Calculated properties

When AgGaAl4S8 (F-43m) is calculated with r2SCAN, the magnetic moment per atom is 0.0 μB/atom. When La3N2S (P-3m1) is calculated with r2SCAN, the volume per atom is 21 Å³/atom.